First-principles data

[PBEsol on r²SCAN+rVV10 geometries] (110) SrZrO3/BaZrO3 perovskite SL, 1 and 1 cation planes in turn, stress-free, space group P42/nmc, pseudocubic axes a ≤ b (remark: not checked against measurements): ⟨Z*_aa⟩ of Sr = 2.61 e, bb component of the Born effective charge tensor averaged over Sr sites = 2.61 e, ⟨Z*_cc⟩ of Sr = 2.56 e, ⟨Z*_aa⟩ of Ba = 2.65 e, bb component of the Born effective charge tensor averaged over Ba sites = 2.65 e, ⟨Z*_cc⟩ of Ba = 2.77 e